Calculated properties

Formula, Space group, Case, Theory, Remark, Result
Pd3Ca2Sb(10-10), "P6_3/mmc, hexagonal", 4.8 Å slab, HSE, doubtful: it includes the strain energy of another functional's geometry, surface energy γ 0.95 J m⁻²
CoUBa2O6, "Fm-3m, cubic", -, r²SCAN, doubtful, average DOS within approximately ±0.4 eV of the Fermi level 0.454 states/eV per atom; electron spin polarization in an energy window around EF -77.56 %
ZnMn2C, "P6_3/mmc, hexagonal", "N_C defect, 25% N doping", r²SCAN, -, average DOS within approximately ±0.4 eV of the Fermi level 0.405 states/eV per atom; electron spin polarization in an energy window around EF -28.67 %; M_tot per cell 18.34 Bohr magnetons; highest spin moment of any atom 2.550 Bohr magnetons
orthorhombic NiTiSi, "Pnma, orthorhombic", "neutral V_Ti defect, simulation box of 24 atoms", r²SCAN+rVV10, -, average DOS within approximately ±0.4 eV of the Fermi level 0.627 states/eV per atom